When the (0001) surface of PrPdSb (P63/mmc) is calculated with r²SCAN, the work function is 1.96 eV.
When YSe2H (Pmn21) is calculated with HSE, the computed band gap is 2.97 eV.
When Sn2Ca5 (110) (Cccm) is calculated with r²SCAN, the surface energy is 0.69 J/m².
When Co2CaP2 (I4/mmm) is calculated with r²SCAN, the volume is 14.1 Å³ per atom.
When Hf (hafnium metal) (P4132) is calculated with r²SCAN, the bulk modulus is 102 GPa. As measured, Hf (phase not stated) has a bulk modulus of 109 GPa (298 K, isothermal).
We ran r²SCAN on WYO4 (010) (P-1) and found that its surface energy is 0.98 J/m².
We ran r²SCAN on a neutral Ba vacancy in BaMgO2 (P3121) and found that its change of the net moment by a vacancy is 2 μB.
We ran r²SCAN on InBe31PTe31 (P1) and found that its density is 4.99 g/cm³, its energy above competing phases is 4 meV/atom and its cohesive energy is 3.49 eV/atom.
We ran r2SCAN+rVV10 on AlCaNaTeO6 (P312) and found that its formation energy is -2.33 eV per atom.
We ran HSE on PtBi2O4 (Cmce) and found that its computed least direct gap is 0.72 eV and its computed band gap with spin-orbit coupling is 0.53 eV.
We ran r2SCAN+rVV10 on V7CH3Se14 (P3) and found that its density is 4.85 g/cm³, its energy above competing phases is 43 meV/atom, its cohesive energy is 4.20 eV/atom and its states at Fermi level is 0.26 per eV per atom.
We ran r²SCAN on Cr2P (dichromium phosphide) (P21/m) (spin polarization neglected) and found that its density is 6.27 g/cm³, its cohesive energy is 3.61 eV/atom and its states at Fermi level is 0.707 per eV per atom.